Calculations on monoclinic NiPd [C2/m, #12] with PET-OMat-S (machine-learned potential) (remark: without LO-TO splitting) yield a maximum zone-center phonon frequency (no LO-TO splitting) of 250 1/cm.
Calculations on monoclinic O$_{6}$PbSrTiZr [Pm, #6] with SevenNet-l3i5 (machine-learned potential) yield an atomic volume of 14 Å³/atom.